{"compound": "gas-phase reaction Al(CH2CHCH2)(C2H5)2 → Al(C2H5)2 + CH2CHCH2", "method": "CCSD(T)//PBE0-D3(BJ)", "remark": "not checked against measurements; the program warned about an electronic state", "reaction enthalpy at 298 K [kJ mol⁻¹]": 288.8}
{"compound": "the gas-phase reaction CH3NH2 → CH2NH + H2", "method": "r²SCAN+rVV10//PBE0-D3(BJ)", "remark": "not checked against measurements", "reaction enthalpy at 298 K [kJ mol⁻¹]": 118.4}
{"compound": "gas-phase reaction AlBrCl2 → AlCl2 + Br", "method": "CCSD(T)//PBE0-D3(BJ)", "remark": "not checked against measurements", "reaction enthalpy at 298 K [kJ mol⁻¹]": 413.9}
{"compound": "gas-phase reaction SbH2(NiPr2) → SbH2(NHiPr) + propene", "method": "r²SCAN-D4//PBE0-D3(BJ)", "remark": "not checked against measurements", "reaction enthalpy at 298 K [kJ mol⁻¹]": 60.8}